Calculated properties

* a-InGaZnO (In:Ga:Zn = 5:1:6), O atom (of a hydroxyl; neighbours Zn at 1.94 Å (which has 4 O), Zn at 2.22 Å (5 O), In at 2.26 Å (6 O); H at 0.991 Å; 0.99 Å from the defect) at interstitial H (charge +1; as a hydroxyl; nearest metals Zn at 2.2 Å, Zn at 2.3 Å, Zn at 2.4 Å, In at 2.8 Å and In at 2.9 Å): HSE06 ΔSCF on r2SCAN geometries (remark: a learned potential made the glass; without the cell's charged background, about 0.2 eV higher per unit of positive charge) O 1s BE shift vs. mean O BE of the defect-free film 1.34 eV